compound & symmetry & system & theory & result \\
\hline
HfPo & P6_3/mmc, no. 194 & - & PBEsol+SOC & mean Fermi speed 2.174 10⁵ m/s \\
ZrTaRu2 & P4/mmm & +2.4% uniaxial strain along [100] & DFT (r2SCAN) & lattice parameter c 6.468 angstrom; mass per unit volume 11.91 g/cm^3; nearest-neighbor distance averaged over all atoms 2.757 angstrom; shortest Ru–neighbor distance in the first coordination shell 2.734 angstrom; longest Ru bond length in the first coordination shell 3.393 angstrom; average transverse strain -1.117 % \\
Cu-Ag-Sn compound CuAgSn6 & R-3, no. 148 & - & DFT (PBEsol) & second-order elastic constant C33 66.13 GPa; second-order elastic constant C44 16.51 GPa; VRH Poisson's ratio 0.390; aggregate compressional wave velocity VP 3.278 km s⁻¹; speed of sound (shear waves, polycrystal) 1.390 km s⁻¹; Debye temperature (elastic) 162.3 K \\
SrScS2 (strontium scandium sulfide) & R-3m, no. 166 & - & PET-OMAD-S (machine-learned potential) & atomic volume 20.9 Å³/atom \\